Simulation summary

With r2SCAN, we obtain for lead europium bismuth oxide (Pb4Eu3BiO14) (space group R-3m, no. 166) a magnetic moment at the Eu site of 6.01 μ_B.
Calculations on gold tin antimonide (Au2SnSb) (space group P4/mmm, no. 123) with r2SCAN yield an average Bader volume of Au of 24.7 Å³, an average Bader volume of Sn of 20.6 Å³ and an average Bader volume of Sb of 22.5 Å³.
With r2SCAN, we obtain for Pd5Au intermetallic (space group C2/m, no. 12) a mean atoms-in-molecules (AIM) charge on Pd of 0.03 e and a mean atoms-in-molecules (AIM) charge on Au of -0.16 e.
Calculations on potassium gold selenide (KAuSe5) (space group Ibam, no. 72) with r2SCAN+rVV10 yield a mean atoms-in-molecules (AIM) charge on K of 0.83 e, a mean atoms-in-molecules (AIM) charge on Au of -0.02 e and a mean atoms-in-molecules (AIM) charge on Se of -0.16 e.